Computed values

Q: What does PET-OMat-S (machine-learned potential) give for HgCdSSe in P3m1, #156?
A: The bulk modulus K is 46 GPa.

Task: estimate the PET-MAD-S 1.6 (machine-learned potential) result for Sr3SiCl2 in Immm, #71.
Answer: average volume per atom 31 Å³/atom